Computed values

| Formula | Symmetry | Functional | Result |
|---|---|---|---|
| CsBiMnSe3 | Cmcm | r2SCAN+rVV10 | minimum Mn–Se interatomic distance 2.52 Å; minimum Bi–Se interatomic distance 2.94 Å; minimum Cs–Se interatomic distance 3.61 Å |
| Hf3Cu2 | I4/mmm | DFT-r2SCAN | product of resistivity and electron mean free path along the least favourable axis 34.1 ×10⁻¹⁶ Ω m² |
| YMgInSe3 | Cmcm | r2SCAN+rVV10 shifted to the HSE06 gap | real part of the refractive index for E ∥ a at 589 nm 2.97; n (E ∥ b, λ = 589 nm) 3.01; index of refraction along c at a wavelength of 589 nm 2.89 |
| ZrCoSi3 | Cmmm | DFT-r2SCAN | CIE L* 75; a* coordinate in CIELAB color space 0.00; CIE 1976 b* coordinate 2; chroma in the CIE L*a*b* colour space 2 |
| Na5Co2S4Br | I4mm | DFT-r2SCAN | maximum integrated spin magnetization within an atomic sphere 2.27 μB; mean spin-splitting energy over the uppermost 1 eV of the occupied bands 0.004 eV; splitting between spin-up and spin-down bands averaged over the bottom 1 eV of empty states 0.009 eV; energy difference E_non-AM − E_AM between the most stable non-altermagnetic and altermagnetic orders 2.9 meV per magnetic atom |
| Tb3Ir4Ge13 | Pm-3n | DFT-r2SCAN | minimum Ir–Ge interatomic distance 2.49 Å; shortest Ge–Ge distance 2.60 Å; minimum Tb–Ge interatomic distance 3.13 Å |
| MoNiP2 | P63/mmc | DFT-r2SCAN | ε_1 at 633 nm 12; ε_2 at 633 nm 21 |
| K3MoF6 | Fm-3m | r2SCAN+U | on-site magnetic moment m_Mo 1.73 μB; on-site magnetic moment m_F 0.03 μB |